{"formula": "phenakite-type Be2GeO4", "case": "temperature: 300", "xc": "Boltzmann equation in r2SCAN", "isotropic average of the lattice thermal conductivity tensor at 300 K (Boltzmann transport, r2SCAN meta-GGA) [W m⁻¹ K⁻¹]": 32.70, "minimum over directions of the lattice thermal conductivity κl at 300 K from r2SCAN Boltzmann transport [W m⁻¹ K⁻¹]": 27.61, "r2SCAN Boltzmann-transport lattice thermal conductivity anisotropy (highest/lowest direction) at 300 K": 1.55, "mean relative spectral width of the phonon modes at 300 K from Boltzmann transport theory at the r²SCAN level [%]": 0.40, "off-diagonal fraction κOD/κL at 300 K (BTE, r2SCAN) [%]": 2.00}
{"formula": "NaBa7Fe2Ti3Nb3O24", "sg": "#160", "xc": "r2SCAN+U", "calculated band gap Eg [eV]": 2.4}
{"formula": "Rb2WOF6(021) slab", "sg": "#8", "xc": "r2SCAN+U+rVV10", "specific surface energy [J m-2]": 0.2}
{"formula": "dimolybdenum phosphide", "sg": "#11", "case": "start: r²SCAN", "xc": "G0W0 from r2SCAN", "τe at 2 eV (G₀W₀) [fs]": 7.3, "G0W0 electron inelastic mean free path at 2 eV [nm]": 2.2, "hot-hole lifetime at 2 eV (G0W0) [fs]": 9.4, "inelastic scattering length of holes at 2 eV in the G0W0 approximation [nm]": 2.5, "G0W0 electron inelastic mean free path at 5 eV [nm]": 0.8}
{"formula": "Mo5Ge2As2", "sg": "#12", "xc": "r2SCAN", "logarithmic average phonon frequency ω_log in r2SCAN [meV]": 20.8, "r2SCAN product λ⟨ω²⟩ of EPC constant and mean square phonon frequency [meV²]": 139}
{"formula": "Ba2BiAlSe5", "sg": "#62", "xc": "r2SCAN", "cell volume per atom [Å^3/atom]": 31}
{"formula": "LaAuSn", "sg": "F-43m", "xc": "r2SCAN", "formation enthalpy [eV/atom]": -1.0}
{"formula": "LuCuZnAs2", "sg": "#156", "case": "temperature: 900, carriers: electrons, doping: 19", "xc": "r2SCAN's bands with HSE06's correction to the gap (with spin-orbit coupling)", "calculated band gap with SOC [eV]": 0.47}
{"formula": "ordered K2PdTe0.5SeS0.5", "sg": "#25", "xc": "vdW-DF3-opt2", "mass density [g cm⁻³]": 4.22, "ΔE vs. competing phases [meV/atom]": 13}
{"formula": "LiMg8Cu8Sn4Ge4", "sg": "#216", "xc": "r2SCAN+rVV10, from the optical spectrum", "plasma frequency ωp of the free electrons [eV]": 5.95}
{"formula": "vanadium monoxide", "sg": "#12", "xc": "r2SCAN+U", "shear modulus μ [GPa]": 109, "modulus of elasticity [GPa]": 273}
{"formula": "rock salt scandium monoselenide", "case": "spin polarisation off", "xc": "r2SCAN", "mass density [g cm⁻³]": 5.06, "electronic density of states at the Fermi level N(EF) [per eV per atom]": 0.595}